LuScCu2Si2 (lutetium scandium copper silicide) (P-3m1), 1/1 superlattice
functional: SevenNet-0 (machine-learned potential)
formation energy: -0.66 eV/atom

CsAuS2 (cesium gold sulfide) (P4/mbm)
functional: MACE-MPA-0 (machine-learned potential)
formation energy: -0.59 eV/atom

Co2NiPdSi4 (cobalt nickel palladium silicide) (P1), 2/2 superlattice
functional: GGA-PBEsol
formation energy: -0.57 eV/atom

scheelite-type barium molybdate(VI) (I41/a)
functional: GGA-PBEsol
formation energy: -2.61 eV/atom
experimental value: formation enthalpy -1545.6 kJ/mol (precipitated)